Calculated properties

crystal, space group, system, method, E_f [eV per atom], measured
La2TiWS6, "P-1, no. 2", NM calculation, r2SCAN+rVV10, -1.80, -
NiZn2Al, Pm, -, DFT (r2SCAN), -0.29, -
Ti13Mn5Cu6O4, "R-3m, no. 166", -, DFT (r2SCAN), -0.93, -
TiO(CO3), "P2_1/c, no. 14", -, r2SCAN+rVV10, -2.35, -
Ba2WPN5, "Pm, no. 6", -, DFT (r2SCAN), -0.99, -
RuOs2Ir, "Amm2, no. 38", -, DFT (r2SCAN), -0.04, -
ZnGaSi2P4, "C2, no. 5", -, r2SCAN+rVV10, -0.34, -
Na2NiH6, Fm-3m, -, DFT (r2SCAN), -0.25, -
MgWAg2, "Pmma, no. 51", NM calculation, DFT (r2SCAN), -0.07, -
CuTiSbS4, "C2/m, no. 12", -, r2SCAN+rVV10, -0.75, -
RuRhInSb4, "P2_1/c, no. 14", -, r2SCAN+rVV10, -0.31, -
LaThMo2O7, "Imma, no. 74", -, r2SCAN+U, -3.01, -
AlWO2Cl4, "Cmcm, no. 63", -, r2SCAN+U+rVV10, -1.69, -
La3WN5, "P4/ncc, no. 130", NM calculation, DFT (r2SCAN), -1.46, -
W2MoO7, "P1, no. 1", -, r2SCAN+U+rVV10, -2.12, -
In2AlAsP2, "P2, no. 3", -, r2SCAN+rVV10, -0.46, -
KLi3TiS4, "P-43m, no. 215", -, HSEsol, -1.49, -
CaHfO, "P-3m1, no. 164", -, DFT (r2SCAN), -2.10, -
SrTiTeO5, "C2/c, no. 15", -, DFT (r2SCAN), -2.37, -
In3Ge2, "P-3m1, no. 164", -, DFT (r2SCAN), 0.01, -
Co2HfGe, "Fm-3m, no. 225", -, DFT (r2SCAN), -0.43, -
titanium nitride fluoride, "P2_1/c, no. 14", NM calculation, DFT (r2SCAN), -2.47, -
sodium nitrate, "P4_332, no. 212", -, DFT (r2SCAN), -0.95, "NaNO3 (R-3c): formation enthalpy -467.9 kJ/mol, or -0.9699 eV/atom (298 K)"
LaSi3As5, "P2_1, no. 4", -, r2SCAN+rVV10, -0.40, -